{"compound": "Ca2Ir intermetallic", "space_group": "#225", "system": "(211)-oriented surface", "method": "r2SCAN meta-GGA", "work function [eV]": 2.9}
{"compound": "ZrPt8 intermetallic", "space_group": "#139", "system": "(411)-oriented surface", "method": "r2SCAN meta-GGA", "work function [eV]": 5.2}
{"compound": "δ-NbNi3(021) surface", "system": "NM calculation", "method": "r2SCAN+rVV10", "work function [eV]": 4.7}
{"compound": "BaAu2Zn2 intermetallic", "space_group": "#139", "system": "(103)-oriented surface", "method": "r2SCAN+rVV10", "work function [eV]": 3.3}